Computed values

## SiH<sub>2</sub>I<sub>2</sub>* dissociation into SiHI<sub>2</sub>* and H* on the Si-terminated C49-TiSi<sub>2</sub>(021) surface (a < c < b)
rev-vdW-DF2 results
remark: it probably has a faster way to split; the saddle is mainly another motion than the bond's breaking; further bonds break past the saddle
Si-H distance in the transition state (breaking bond): 1.57 Å
magnitude of the transition state's imaginary frequency (rigid slab): 64 cm-1
net Bader charge on the adsorbate in the transition state: -0.16 e
zero-point correction to the forward barrier: -0.05 eV